{"formula": "cubic FeO3Pb", "sg": "Pm-3m", "xc": "BLYP", "magnetic moment [μB/atom]": 0.69}
{"formula": "TiMn2NbO8", "sg": "Cmmm", "xc": "DFT-r2SCAN", "remark": "not the ground state", "magnetic moment [μB/atom]": 0.58}
{"formula": "perovskite GaGdO3", "xc": "PBE+U", "magnetic moment [μB/atom]": 1.40}
{"formula": "CeAg2P2", "sg": "P4/nmm", "xc": "revPBE", "magnetic moment [μB/atom]": 0.17}
{"formula": "hexagonal CoFe2Pd", "sg": "P-6m2", "xc": "DFT-PBEsol", "magnetic moment [μB/atom]": 1.83}
{"formula": "tetragonal HgMnTe2", "sg": "P-4m2", "xc": "DFT-PBEsol", "remark": "not the ground state", "magnetic moment [μB/atom]": 1.24}
{"formula": "rhombohedral Au3Be3CdMn", "sg": "R3", "xc": "DFT-r2SCAN", "magnetic moment [μB/atom]": 0.00}
{"formula": "ilmenite-type MnO3Sn", "case": "-0.75% uniaxial strain along [1-100]", "xc": "DFT-PBEsol", "magnetic moment [μB/atom]": 0.00}